Simulation summary

InTi4Te8 (space group R-3m) / r2SCAN+rVV10 / E_form -0.7 eV per atom
HfNi15Al4 (space group P4/mmm, tetragonal) / r²SCAN / V/N 11 Å³ per atom
La4RuPd3 (space group Pmm2, orthorhombic) / r²SCAN / shortest La–Ru bond length 2.46 Å / dNN(Pd–Pd) 2.94 Å / shortest La–Pd bond length 3.03 Å
Sc2Mo4In3C3 (space group C2/c, monoclinic) / r²SCAN / E_form -0.3 eV per atom
Na3LiMn2O6 (space group C2/m, monoclinic) / HSE06 / largest unsigned sphere-projected magnetic moment among manganese sites 2.68 Bohr magnetons
Ba3Ag2In (space group Cmmm, orthorhombic) / r²SCAN / lightness in the CIE L*a*b* color space 68 / CIELAB a* (+ red, − green) 5 / b* (CIELAB color) -11 / chroma (C*ab) 12
Ag2SiF7 (space group C2/c, monoclinic) / r2SCAN+rVV10 / E_form -2.3 eV per atom
MgTiIn2 (space group P4/mmm, tetragonal) / r²SCAN / density of electronic states at εF 0.22 per eV per atom
EuCuSb (space group P6_3/mmc, hexagonal) / r²SCAN / bare Drude plasma energy 1.55 eV / minimum Drude plasma frequency over polarization directions 0.83 eV / energy of the lowest plasmon mode 12.86 eV / αs (opaque sample) 60 % / VLT (10 nm film) 20 % / width of the hyperbolic frequency range 0.00 eV
C12H8CuN4S2 (space group C2/c) / r2SCAN+rVV10 / hole effective mass along [10−1] 6.4 mₑ / hole mass along an axis tilted 15° from [101] 11 mₑ
Cr(SeO3)2 (space group P2_1/c, monoclinic) / r2SCAN+U / shortest Se–O bond length 1.71 Å / shortest Cr–O bond length 1.89 Å
InSn2Bi (space group R3m, rhombohedral) / HSE06 / calculated band gap 0.0 eV
VMnAl2 (space group F-43m, cubic) / r²SCAN / E_form -0.3 eV per atom
CoICl (space group Pna21) / r2SCAN+U+rVV10 / maximum integrated spin magnetization within an atomic sphere 2.54 Bohr magnetons / average spin splitting within 1 eV below the valence band maximum 0.036 eV / mean spin-splitting energy over the first 1 eV of the unoccupied bands 0.005 eV / stabilization energy of the best altermagnetic state over the best competing magnetic state 5.5 meV per magnetic atom
NiAgAu (space group P4/nmm, tetragonal) / r²SCAN / bare Drude plasma energy 6.64 eV / minimum Drude plasma frequency over polarization directions 6.48 eV / localized surface plasmon resonance quality factor −ε1/ε2 at 633 nm 1.0 / αs (opaque sample) 28 % / VLT (10 nm film) 32 % / width of the hyperbolic frequency range 0.00 eV
La2RuSi3 (space group Fmmm) / r²SCAN (remark: metallic, and in good metals electrons carry most of the heat) / bulk-to-shear modulus ratio 2.25 / compressional wave velocity 5.07 km/s / transverse acoustic velocity 2.68 km/s / mean sound velocity vm 2.99 km/s / Debye temperature θD 319 K / glass limit of κ_lat 0.74 W/m·K